DFT results

At the HSE06 ΔSCF on r2SCAN+rVV10 geometries level, a surface O atom (bonded to H and Hf, and to Hf of the adsorbate; accepting an H bond from O; 0.3 Å below the adsorbate-free surface's top heavy atom) beside intact adsorbed Hf(NMe2)4 on hydroxylated monoclinic HfO2(-111), with 2.3 terminal OH, 2.3 bridging OH and 2.3 H2O per nm² (coverage 0.76 per nm²) (remark: its lab check passed, but had no case like this; at best metastable, as a reacted form is lower; a bond of the surface opens) shows a core-level O 1s binding energy (from the vacuum level of the adsorbate-free surface, calibrated to one measured line) of 536.06 eV and a core-level O 1s binding-energy shift (relative to the substrate's own line) of 1.34 eV.